Calculated properties

Compound & Space group & Method & Result \\
\hline
tetragonal Ag2AlS4Sn & I-4, no. 82 & r2SCAN & d ln M/d ln V 0.28; bulk modulus under hydrostatic loading 58.5 GPa \\
MgCu2-type Al2Er & - & r2SCAN & second-order elastic constant C11 196 GPa; second-order elastic constant C12 36.0 GPa; second-order elastic constant C44 64.1 GPa \\
Zr3Ni4Bi4 & I-42m & r2SCAN & atomic volume 21 Å^3/atom \\
orthorhombic Au4Si & C2221, no. 20 & r2SCAN & Re εr at 633 nm wavelength -8.2; imaginary part of the relative permittivity at 633 nm 33 \\
monoclinic C12H18ClNO2 & P21, no. 4 & r2SCAN+rVV10 shifted to the HSE06 gap & energy at which direct absorption first reaches 1 per micrometre 5.35 eV; calculated E_onset − Eg 0.17 eV; energy at which direct absorption first reaches 10 per micrometre 5.51 eV; absorption coefficient at 589 nm from direct transitions 0.00 per μm; ideal solar cell efficiency for a 0.5 μm thick absorber with direct absorption only 0.0 % \\
orthorhombic Ag3Ga5 & Pmm2, no. 25 & r2SCAN & Ag 4d PDOS per atom integrated over occupied states 9.8; occupied Ag 4d band center relative to the Fermi level -5.26 eV; Ga 4s PDOS per atom integrated over occupied states 1.3; occupied Ga 4s band center relative to the Fermi level -5.58 eV; Ga 4p PDOS per atom integrated over occupied states 2.0; occupied Ga 4p band center relative to the Fermi level -4.26 eV \\
hexagonal BrLa3N2 & P63/mmc, no. 194 & r2SCAN & E_form -1.6 eV atom⁻¹ \\
monoclinic Ag2Ca2Zn3 & C2/m, no. 12 & r2SCAN & second-order elastic constant C11 84.4 GPa; second-order elastic constant C12 32.9 GPa; second-order elastic constant C13 32.4 GPa; second-order elastic constant C22 97.5 GPa; second-order elastic constant C23 53.1 GPa; second-order elastic constant C33 88.1 GPa \\
tetragonal Ag4Ca3Sc & P4/mmm, no. 123 & r2SCAN & average Bader volume of Ca 15.0 Å3; average Bader volume of Sc 12.6 Å3; average Bader volume of Ag 32.8 Å3 \\
CaMg30MnO32 & P4/mmm & r2SCAN+U & K0 164 GPa \\
monoclinic CoIrTe4 & P2/m, no. 10 & r2SCAN+rVV10 & (ρλ)_max (worst transport axis) 29.3 ×10⁻¹⁶ Ω m² \\
Sr3Ru4Ga4 & I-43m & r2SCAN & electric field gradient Vzz at Sr -10.9 ×10²¹ V/m²; (Vxx − Vyy)/Vzz at the Sr site 0.00; magnitude of e²qQ/h at the Sr site 80.6 MHz; highest nuclear quadrupole resonance frequency of strontium 13.4 MHz; electric field gradient Vzz at Ru -6.53 ×10²¹ V/m²; (Vxx − Vyy)/Vzz at the Ru site 0.00 \\